Simulation summary

Within r²SCAN with HSE06 band edges, a missing S atom (v_{S}) in ZrP₂S₆ (P4₂/m, no. 84) (site 4j at 0.18 0.84 0) (remark: From another starting structure this defect rearranged the whole cell, so a lower form exists, its energies are upper limits, and its levels may be wrong) is found to have a number of unpaired electrons in the +1 charge state of 1 and a number of unpaired electrons in the 0 charge state of 0.00.
Within r²SCAN with HSE06 band edges, Si substituting for Al (Si_{Al}) in K₂AlF₅·H₂O (Cmcm, no. 63) is found to have a number of unpaired electrons in the +1 charge state of 0.00, a number of unpaired electrons in the 0 charge state of 1 and a number of unpaired electrons in the -1 charge state of 0.00.
N substituting for O (N_{O}) in In₃AlO₆ (R3̄, no. 148) (site 18f at 0.02 0.2 0.4) was studied in r²SCAN with HSE06 band edges (remark: further charges may be stable), where its number of unpaired electrons in the +3 charge state equals 0.00, its number of unpaired electrons in the +1 charge state equals 2, its number of unpaired electrons in the 0 charge state equals 1 and its number of unpaired electrons in the -1 charge state equals 0.00.
Ga vacancy in HgGa4P4Se (R3m) (site 3a at 0 0 0.59) was studied in r²SCAN with HSE06 band edges, where its number of unpaired electrons in the +2 charge state equals 1, its number of unpaired electrons in the 0 charge state equals 1, its number of unpaired electrons in the -1 charge state equals 0.00, its number of unpaired electrons in the -2 charge state equals 1 and its number of unpaired electrons in the -3 charge state equals 0.00.
Interstitial Y (Yᵢ) in beta-YF₃ was studied in r²SCAN with HSE06 band edges, where its number of unpaired electrons in the +3 charge state equals 0.00, its number of unpaired electrons in the +2 charge state equals 1, its number of unpaired electrons in the +1 charge state equals 0.00, its number of unpaired electrons in the 0 charge state equals 1, its number of unpaired electrons in the -1 charge state equals 0.00 and its number of unpaired electrons in the -2 charge state equals 1.
Interstitial O (Oᵢ) in Ba₂SrTeO₆ (R3̄, no. 148) was studied in r²SCAN with HSE06 band edges, where its number of unpaired electrons in the +1 charge state equals 1, its number of unpaired electrons in the 0 charge state equals 0.00 and its number of unpaired electrons in the -2 charge state equals 0.00.
A missing Cs atom (v_{Cs}) in Cs₂Te₃ (Cmc2₁, no. 36) (site 4a at 0 0.08 0) was studied in r²SCAN+rVV10 with HSE06 band edges, where its number of unpaired electrons in the +1 charge state equals 0.00, its number of unpaired electrons in the 0 charge state equals 1 and its number of unpaired electrons in the -1 charge state equals 0.00.
C at an interstitial site (Cᵢ) in cubic Dy₂O₃ was studied in r²SCAN with HSE06 band edges, where its number of unpaired electrons in the -2 charge state equals 0.00.
Within r²SCAN+rVV10 with HSE06 band edges, N on S's site in Ag2CdSnS4 (I-42m) is found to have a number of unpaired electrons in the 0 charge state of 1 and a number of unpaired electrons in the -1 charge state of 0.00.
Interstitial Zn (Znᵢ) in Zn₃BeTe₄ (P4̄3m, no. 215) was studied in r²SCAN+rVV10 with HSE06 band edges (remark: further charges may be stable), where its number of unpaired electrons in the +2 charge state equals 0.00, its number of unpaired electrons in the +1 charge state equals 1, its number of unpaired electrons in the 0 charge state equals 0.00 and its number of unpaired electrons in the -2 charge state equals 0.00.
Within r²SCAN with HSE06 band edges, a missing Mg atom (v_{Mg}) in corundum-type Mg₄Nb₂O₉ (site 4d at 1/3 2/3 0.02) is found to have a number of unpaired electrons in the +4 charge state of 0.00, a number of unpaired electrons in the +2 charge state of 0.00, a number of unpaired electrons in the +1 charge state of 1, a number of unpaired electrons in the 0 charge state of 0.00, a number of unpaired electrons in the -1 charge state of 1 and a number of unpaired electrons in the -2 charge state of 0.00.
Antisite S on the Hg sublattice (S_{Hg}) in Hg₃CdS₄ (I4̄2m, no. 121) (site 2a at 0 0 0) was studied in r²SCAN+rVV10 with HSE06 band edges (remark: further charges may be stable), where its number of unpaired electrons in the +2 charge state equals 0.00, its number of unpaired electrons in the +1 charge state equals 1 and its number of unpaired electrons in the 0 charge state equals 0.00.
A missing Cd atom (v_{Cd}) in MgHg₂Cd₂Se₅ (I4̄m2, no. 119) was studied in r²SCAN+rVV10 with HSE06 band edges, where its number of unpaired electrons in the +2 charge state equals 0.00, its number of unpaired electrons in the -1 charge state equals 1 and its number of unpaired electrons in the -2 charge state equals 0.00.
A missing O atom (v_{O}) in BaZrO₃ (I4/mcm, no. 140) (site 4a at 0 0 0.25) was studied in r²SCAN with HSE06 band edges (remark: further charges may be stable), where its number of unpaired electrons in the +2 charge state equals 0.00, its number of unpaired electrons in the +1 charge state equals 1 and its number of unpaired electrons in the 0 charge state equals 0.00.
Within r²SCAN with HSE06 band edges, interstitial N in Zn2VN3 (Cmc21) is found to have a number of unpaired electrons in the +2 charge state of 1, a number of unpaired electrons in the +1 charge state of 0.00, a number of unpaired electrons in the 0 charge state of 1 and a number of unpaired electrons in the -1 charge state of 0.00.
Eu at the Sb position in BaSb2Se4 (P21/c) (site 4e at 0.4 0.03 0.59) was studied in r²SCAN+rVV10 with HSE06 band edges, where its number of unpaired electrons in the 0 charge state equals 6 and its number of unpaired electrons in the -1 charge state equals 7.
Interstitial Al (Alᵢ) in AgAlO₂ (P6₃/mmc, no. 194) was studied in r²SCAN with HSE06 band edges (remark: further charges may be stable), where its number of unpaired electrons in the +3 charge state equals 0.00, its number of unpaired electrons in the +2 charge state equals 1 and its number of unpaired electrons in the +1 charge state equals 0.00.
Within r²SCAN+rVV10 with HSE06 band edges, Mn on Sn's site in Ba13Sn8Si6As22 (I-42m) is found to have a number of unpaired electrons in the 0 charge state of 5.
Interstitial O (Oᵢ) in Bi₂Si₃O₉ (P6₃/m, no. 176) was studied in r²SCAN with HSE06 band edges (remark: further charges may be stable), where its number of unpaired electrons in the 0 charge state equals 0.00, its number of unpaired electrons in the -1 charge state equals 1 and its number of unpaired electrons in the -2 charge state equals 0.00.
Within r²SCAN with HSE06 band edges, N substituting for O (N_{O}) in LuBiO₃ (Pnma, no. 62) (site 8d at 0.18 0.56 0.67) (remark: further charges may be stable) is found to have a number of unpaired electrons in the +3 charge state of 0.00, a number of unpaired electrons in the +1 charge state of 0.00, a number of unpaired electrons in the 0 charge state of 1 and a number of unpaired electrons in the -1 charge state of 0.00.
Within r²SCAN with HSE06 band edges, N substituting for S (N_{S}) in KNaS (Pnma, no. 62) is found to have a number of unpaired electrons in the +2 charge state of 1, a number of unpaired electrons in the +1 charge state of 2, a number of unpaired electrons in the 0 charge state of 1 and a number of unpaired electrons in the -1 charge state of 0.00.
Within r²SCAN with HSE06 band edges, vanadium substituting for W in Ba₂SrWO₆ (R3̄, no. 148) is found to have a number of unpaired electrons in the +2 charge state of 1, a number of unpaired electrons in the +1 charge state of 0.00, a number of unpaired electrons in the -1 charge state of 0.00 and a number of unpaired electrons in the -2 charge state of 1.
Interstitial O (Oᵢ) in Mg₂ZnO₃ (P3̄m1, no. 164) was studied in r²SCAN with HSE06 band edges, where its number of unpaired electrons in the +1 charge state equals 1, its number of unpaired electrons in the 0 charge state equals 0.00 and its number of unpaired electrons in the -2 charge state equals 0.00.
Within r²SCAN with HSE06 band edges, antisite Na on the Cu sublattice (Na_{Cu}) in Na₂CuH₃ (Cmce, no. 64) is found to have a number of unpaired electrons in the +2 charge state of 0.00, a number of unpaired electrons in the 0 charge state of 0.00 and a number of unpaired electrons in the -1 charge state of 1.